We ran binary-encounter-Bethe (BEB) theory on G0W0 levels//ωB97X-D3(BJ) on gaseous PMe2(OtBu) (name: (tert-butoxy)dimethylphosphine) (remark: not checked against measurements) and found that its total ionisation cross section σ_ion for 70 eV electrons is 23.7 Å², its total ionisation cross section σ_ion for 100 eV electrons is 22.9 Å², its total ionisation cross section σ_ion for 200 eV electrons is 18.0 Å², its total ionisation cross section σ_ion for 500 eV electrons is 10.5 Å² and its total ionisation cross section σ_ion for 1000 eV electrons is 6.33 Å².
We ran binary-encounter-Bethe (BEB) theory on G0W0 levels//ωB97X-D3(BJ) on gaseous InH2(tBu) (name: (tert-butyl)dihydridoindium) (remark: not checked against measurements) and found that its total ionisation cross section σ_ion for 70 eV electrons is 17.4 Å², its total ionisation cross section σ_ion for 100 eV electrons is 16.8 Å², its total ionisation cross section σ_ion for 200 eV electrons is 13.3 Å², its total ionisation cross section σ_ion for 500 eV electrons is 7.89 Å² and its total ionisation cross section σ_ion for 1000 eV electrons is 4.82 Å².